Computed values

1. methylated amorphous SiO₂ as a model for SiOCH, with 2.8 Si–CH₃ nm⁻² and 1.4 OH nm⁻², reaction OH* + ethanedithiol → C2H5S2* + H2O (ethanedithiol = 1,2-ethanedithiol), slab cell with a surface area of 1.45 nm²: r²SCAN+rVV10 (remark: this method missed its lab check on barriers; a lower path may exist; one patch of a glass that a learned potential made; the slab may have a lower form) activation barrier (from the adsorbed state) 1.75 eV, transition-state energy (relative to the separated reactants) 0.95 eV
2. NH₂/H-terminated Si(100)-(2×1) (one of each per dimer, all NH₂ on the same side of the dimer row), reaction Si-H* + SiMe3(NMe2) → Si-NMe2* + SiHMe3 (SiMe3(NMe2) = (dimethylamino)trimethylsilane), slab cell with a surface area of 1.18 nm²: ωB97M-V//r²SCAN+rVV10 (remark: r2SCAN+rVV10 missed its lab check on barriers; a higher saddle may lie on the way; an unconfirmed saddle) activation barrier (from the adsorbed state) 1.50 eV, transition-state energy (relative to the separated reactants) 0.88 eV